Computed values

We ran r2SCAN on an O atom (bonded to 3 In; 3.28 Å from the defect) at an O vacancy (charge 0; the missing O was bonded to 4 In; nearest metals In at 1.6 Å, In at 2.1 Å, In at 2.1 Å and In at 2.7 Å) in In2O3 in the amorphous phase (remark: such values missed their lab check; a learned potential made the glass; it may ionize in a larger cell) and found that its ¹⁷O quadrupole coupling constant (C_Q) is 5.48 MHz and its asymmetry ηQ of the quadrupole coupling tensor is 0.53. When the band of the bend of OH bonded to Si (mixed with the Si-O stretch of OH bonded to Si; motion of the slab's own bonds; the lower in wavenumber of 2 such; one mode per cell) at the reacting site before the step O-H* + SiMe3Cl → O-SiMe2Cl* + CH4 on a-SiO2 terminated by OH at an areal density of 4.1 nm⁻² (cell covering 1.5 square nanometres) is calculated with r²SCAN+rVV10 (remark: one small patch, and a learned potential made the glass; less sure, as it couples to atoms that were held), the contribution of the assigned motion to the band is 62 %. When a Zn atom (bonded to 3 O; to 4 O without the defect; 1.91 Å from the defect) at an O vacancy (charge 0; the missing O was bonded to 1 In, 2 Ga and 1 Zn; nearest metals Ga at 1.6 Å, In at 1.6 Å, Zn at 1.9 Å, Ga at 3.2 Å and Ga at 3.2 Å) in amorphous In-Ga-Zn oxide (In:Ga:Zn = 1:2:1) is calculated with r2SCAN (remark: such values missed their lab check; a learned potential made the glass; includes a lasting rearrangement of the glass), the ⁶⁷Zn quadrupole coupling C_Q (eQV_zz/h) is 32.8 MHz and the asymmetry ηQ of the quadrupole coupling tensor is 0.29. When CH2CO* + O* → CHCO* + OH* on Ru(10-15) is calculated with rev-vdW-DF2 (remark: this method missed its lab check; a lower path, on which other bonds change too, may exist), the Ea relative to separately adsorbed reactants is 1.71 eV. We ran RPBE//r²SCAN+rVV10 on the reaction PH3(g) → PH2* + H* (dissociative adsorption) at the two atoms of one dimer (bare Si and bare Si) on clean Si(001)-2x1, one Ga in the nearest non-bonded like site of the top layer (cell cross-section 2.36 nm² parallel to the surface) (remark: not checked against measurements; the adsorbed state is at another site) and found that its adsorption energy before reaction (negative if bound) is -0.71 eV. We ran r²SCAN with HSE06 band edges on Gd on Ge's site in GeSi3 (space group P-4m2) (an ordered alloy) (remark: this method missed its lab check on levels) and found that its zero-phonon energy for electron capture at a centre of charge 0 is 0.65 eV, its relaxation energy for electron capture in charge state 0 is 0.11 eV, its average vibrational quantum for electron capture by a centre of charge 0 is 26 meV, its lower limit on the Huang–Rhys factor for electron capture by a center of charge 0 is 4.1, its classical electron capture barrier ΔEb (initial charge 0) is 0.69 eV and its FWHM at room temperature of the luminescence from electron capture by a centre of charge 0 is 0.18 eV. When the dissociation step *CHCHCCHCHC → *CCHCHC + *C2H2 on the (0001) facet of Co is calculated with rev-vdW-DF2 (remark: not checked against measurements), the reaction energy at infinite separation of the adsorbed species is -0.23 eV. We ran B2GP-PLYP-D3(BJ)//ωB97X-D3(BJ) on the gas-phase dissociative electron attachment e⁻ + GeCl3(NMe2) → GeCl2(NMe2)⁻ + Cl (remark: not checked against measurements) and found that its thermochemical threshold at 0 K is 0.76 eV. We ran r²SCAN+rVV10//rev-vdW-DF2 on ZnI2 adsorbed on the Cu (111) facet (remark: the same calculation in rev-vdW-DF2 missed its lab check; an adsorbate has partly split; close to its periodic image, so may depend on the cell's size; some starts fell apart, so it may be short-lived) and found that its Ead (negative = bound) is -2.32 eV and its E_f [reference phases: Zn(s), HI(g), H2(g)] is -3.58 eV. When wurtzite-type GaN with calcium substituted on 8.33% and titanium on 8.33% of the cation sites (fully relaxed, single Ga40Ca4Ti4N48 SQS, single domain) is calculated with HSE06 (remark: the same calculation in r2SCAN+rVV10 missed its lab check), the piezoelectric charge coefficient (d33) is 5.1 pm/V, the piezoelectric charge coefficient (d31) is -1.9 pm/V, the piezoelectric charge coefficient (d15) is -3.2 pm/V and the piezoelectric strain coefficient d33,f of a laterally clamped film, along c is 3.79 pm/V. We ran PBE0-D3(BJ)//ωB97X-D3(BJ) on the gas-phase dissociative ionization e⁻ + MoCl2(OMe) → MoCl(OMe) + Cl⁺ + 2 e⁻ (remark: not checked against measurements) and found that its thermochemical threshold at 0 K is 17.18 eV. We ran HISS on an O-Hf2 dangling bond near the amorphous-HfO2/monolayer-WSe2 heterointerface (1.4 Å from interface 2 on the amorphous HfO2 side) (remark: one site in one model; one charge is only metastable; the same calculation in HSE06 missed its lab check) and found that its CTL (0/-1) referenced to the VBM of single-layer WSe2 is -1.18 eV. When CH3C(CH2)OH* → CH3C(CH)OH* + H* on Ni(111) is calculated with optB88-vdW//rev-vdW-DF2 (remark: the same calculation in rev-vdW-DF2 missed its lab check), the reaction barrier measured from the adsorbed reactant is 0.56 eV and the saddle-point energy with respect to the gaseous reactant is -0.49 eV. We ran r²SCAN with spin–orbit coupling on NiAs-type PdSb (structure optimized with r2SCAN) and found that its average carrier speed at the Fermi level is 9.44 ×10⁵ m/s. We ran r²SCAN+rVV10 on one layer of pseudomorphic Pd on Mo(110) (remark: the added element's arrangement is assumed) and found that its workfunction is 4.49 eV. We ran r²SCAN+rVV10 on the band of the O-H stretch of OH bonded to three Al (7 modes per cell) on chlorinated α-Al2O3(0001), with 5.1 terminal Cl and 5.1 bridging OH per nm² (cell covering 1.4 square nanometres) and found that its d_avg of the bonds involved in the stretching mode is 0.975 angstrom and its Cartesian force constant of the bonded pair projected onto the bond axis is 43.8 eV/Å².